TASK on r2SCAN geometries gives Li-doped ZnTe (F-43m, 6.25% of Zn sites substituted, 1.1×10²¹ cm⁻³) (neutral dopants in a periodic supercell, lattice constants fixed at the undoped r2SCAN+rVV10 values, without SOC) (remark: not checked against measurements) a folding-corrected band slope dE/dk at the Fermi surface relative to the undoped band's of 0.94, a spectral weight retained by the unfolded band at EF of 93 %, a contribution of lithium orbitals to the band on the Fermi surface (FS) of 0.7 % and a fraction of the band on the replaced host atom prior to doping, at the Fermi surface of 1.1 %. r²SCAN predicts that cubic SrTiO3 (Pm-3m) with Hf on 6.25% of the Ti sites (1.0×10²¹ cm⁻³) (periodic array of neutral dopants, at the undoped r2SCAN lattice, no spin-orbit coupling) (remark: not checked against measurements; forms that distort the whole host were lower) has a doped-to-undoped conduction band velocity ratio at the filling level for one electron per dopant, corrected for supercell band folding of 1, a Bloch spectral weight of the unfolded CB where EF would lie if each dopant donated one electron of 80 %, a Hf character of the CB (at EF for 1 e⁻ per dopant) of 1.2 % and a wavefunction weight of the undoped conduction band on the replaced atom, at the nominal Fermi level for one electron per impurity atom of 6.1 %.